Compound; Symmetry; Functional; Remark; Wavenumber of the lowest-lying optical phonon at the Brillouin zone centre (negative if imaginary) [1/cm]
Hf3Ge4; Cmcm; MACE-MPA-0 (machine-learned potential); -; 38.01
AlMo5Ti4; P4/mmm, #123; PET-OMat-S (machine-learned potential); -; 37.49
Ga4InHgSe8; P-42m, #111; PET-OMAD-S (machine-learned potential); -; 39.80
Y2CoMnO6; R-3; PET-OMat-S (machine-learned potential); -; -68.56
Zr3Se2; I4/mmm, #139; rVV10; -; 77.55
Au2SrGeTe4; I222, #23; SevenNet-l3i5 (machine-learned potential); doubtful: it relaxed to a cell whose proportions differ from the given one's by over 8%; 13.66
MgGaInS4; R3m, #160; PBEsol; -; 51.71
Zn5NiPdSr; Imm2, #44; PET-OMat-S (machine-learned potential); -; 44.46
SnHg2GeP4; I-4, #82; PBEsol; -; 37.23
InGa3Al3Sb7; R3m; PET-OMAD-S (machine-learned potential); -; 24.47
C12H16NiO2S8; P-1; HSE06+D3(BJ); -; 44.43
ordered GaTe0.5Se0.5; P6_3mc, #186; rev-vdW-DF2; -; 20.86